DFT results

LiNbO3-type LiO₃Ta, Pd atom occupying a Ta lattice site (PdTa) by r2SCAN with HSE06 band edges (remark: a charge may not be stable) → zero phonon line (hole capture at charge -2) 3.26 eV, relaxation energy (hole capture at charge -2) 1.03 eV, mean phonon energy (hole capture at charge -2) 78 meV, lower bound on the Huang Rhys factor (hole capture at charge -2) 13.2, classical barrier to nonradiative capture (hole capture at charge -2) 1.20 eV, emission width at 300 K (hole capture at charge -2) 0.70 eV